r2SCAN run on La2Ru2Si2B in C2/m finished: quadrupole coupling size (B) = 1.86 MHz, highest NQR line (B) = 0.935 MHz
r2SCAN run on Bi2PdTi6 in P-62m finished: quadrupole coupling size (Bi) = 152 MHz, highest NQR line (Bi) = 25.3 MHz